First-principles data

Formula & Symmetry & Functional & Formation energy [eV atom⁻¹] & lab value \\
\hline
Cs1 Ni1 Sb1 & Pnma, no. 62 & DFT-r2SCAN & -0.32 & - \\
Co2 Ge7 Th3 & Cmmm, no. 65 & DFT-r2SCAN & -0.60 & - \\
Br2 Cd1 F2 Rb2 & I4/mmm, no. 139 & r2SCAN+rVV10 & -2.24 & - \\
P1 Sr1 & P-62m, no. 189 & DFT-PBE & -1.08 & - \\
Ir1 La2 Na1 & Fm-3m, no. 225 & DFT-r2SCAN & -0.22 & - \\
Ba2ZnTeO6 & R-3m & DFT-HSE06 & -2.03 & - \\
Ir4 La1 Mn2 Si2 & I4/mmm, no. 139 & DFT-r2SCAN & -0.83 & - \\
Fe2 Mn1 O6 Zn1 & R3, no. 146 & DFT-PBE & -1.35 & - \\
CoMnFeRuO6 & R3 & r2SCAN+U & -1.51 & - \\
MnSeO3 (manganese selenite) & R-3, no. 148 & r2SCAN+U & -1.42 & MnSeO3 (amorphous): formation enthalpy -165.9 kcal/mol (298 K, solution calorimetry) \\
Ni3 Zr1 & R-3m, no. 166 & DFT-PBE & -0.47 & - \\
Ac2 Mn1 O6 Pb1 & P21/c, no. 14 & DFT-HSE06 & -2.40 & - \\